DFT results

Compound; Space group; System; Method; Remark; Result
amorphous oxide with a metal composition of In:Ga:Zn = 1:3:6; -; "Ga atom (bonded to 5 O; 3.02 Å from the defect) at an O vacancy holding one H (charge -1; as H on metal; the missing O was bonded to 3 In and 1 Zn; nearest metals In at 2.1 Å, Zn at 2.3 Å, In at 2.4 Å, In at 2.4 Å and In at 3.1 Å)"; HSE06 on r²SCAN geometries; "such values missed their lab check; a learned potential made the glass; it may ionize in a larger cell; metals trap two of the electrons, and in HSE06 such forms are almost never as stable as charge +1"; ⁷¹Ga quadrupolar coupling constant C_Q 18.7 MHz
amorphous indium gallium oxide with an atomic In:Ga ratio of 1:5; -; "H atom (neighbours Ga at 1.54 Å (which has 3 O), In at 2.33 Å (5 O); nearest O at 2.43 and 2.69 Å) at an O vacancy holding two H (charge 0; as two H on metals; the missing O was bonded to 1 In and 2 Ga; nearest metals Ga at 2.0 Å, In at 2.0 Å, Ga at 2.4 Å, Ga at 3.0 Å and Ga at 3.2 Å)"; LAK on r²SCAN geometries; "such values missed their lab check, which had only other elements; a learned potential made the glass"; "quadrupolar coupling C_Q(²H) 0.091 MHz; quadrupole asymmetry parameter η 0.17"
zinc-blende GaP; F-43m; Rh on Ga's site, in its lowest form at each charge; HSE06; "the spin is unsure; not checked against measurements"; "defect relaxation volume in charge state -1 at E_F = E_VBM -2.4 Å3; relaxation volume in charge state -1 with the Fermi level at the conduction band minimum 0.8 Å3; dE_f/dε_∥ ((001) biaxial strain, tension positive, charge state -1, E_F = E_VBM) 15 meV/%; strain sensitivity of the charged-state formation energy at the VBM, q = -1, uniaxial tensile stress along [110], signed per unit tensile strain 7 meV/%"
InGaZnO4 (R3m) containing 1.4×10²¹ cm⁻³ of Y_Zn defects (11.1% of Zn sites); -; Ga/Zn layer-ordered crystal, periodic neutral dopants, pristine r2SCAN cell, no SOC; LAK on r²SCAN geometries; the same calculation in HSE06 missed its lab check; "optical effective mass along the c axis (undoped host, rigid bands, same electron concentration) 0.518 m0; free-carrier optical mass for light polarized perpendicular to c (rigid-band host, equal electron concentration) 0.444 m0"
amorphous indium gallium oxide with an atomic In:Ga ratio of 1:2; -; "In atom (bonded to 5 O; 3.45 Å from the defect) at interstitial H (charge -1; as H on metal; nearest metals In at 1.8 Å, Ga at 2.3 Å, Ga at 2.5 Å, In at 3.0 Å and In at 3.1 Å)"; HSE06 on r²SCAN geometries; "such values missed their lab check, which had only other elements; a learned potential made the glass; usually not the lowest form at this charge"; C_Q(¹¹⁵In) 345 MHz
bare (110) surface of GaAs; -; "etch step *GaCl + HCl(g) → *GaCl-Cl + H (on 1 As), where Cl is shared with Ga (HCl splitting its H-Cl bond; once the site has reacted with 1 HCl), 1.35 nm² surface cell"; r²SCAN+rVV10; "the molecule first splits at other atoms; the saddle covers only a later part of the step"; "zero-point correction to the activation barrier (from the start of the path) -0.01 eV; zero-point energy correction to the TS energy with respect to the isolated reactants 0.05 eV"
GaSb (F-43m) with Y on 3.12% of the Ga sites (5.5×10²⁰ cm⁻³); -; periodic array of neutral dopants, at the undoped r2SCAN+rVV10 lattice, site symmetry 3m, no spin-orbit coupling; TASK on r²SCAN geometries; "not checked against measurements; another form is close in energy, and other methods may prefer it"; number of mobile carriers per dopant in the bands of the host 0.00
reaction AlH(N(CH3)2)2* → Al(N(CH3)2)2* + H* on Al/Ru-terminated RuAl(110); -; -; optB88-vdW//rev-vdW-DF2; "the same calculation in rev-vdW-DF2 missed its lab check; the top lies below the separated reactants or products"; "activation energy from the adsorbed reactant 0.16 eV; saddle-point energy with respect to the gaseous reactant -3.24 eV"